DFT results

[DFT-r2SCAN] yttrium gallium oxide Y4Ga2O9 in #60: Y 4d PDOS per atom integrated over occupied states = 1.1, DOS-weighted average of E − E_VBM over occupied Y 4d states = -2.04 eV, Ga 4s PDOS per atom integrated over occupied states = 0.5, DOS-weighted average of E − E_VBM over occupied Ga 4s states = -5.31 eV, Ga 4p PDOS per atom integrated over occupied states = 0.8, DOS-weighted average of E − E_VBM over occupied Ga 4p states = -3.17 eV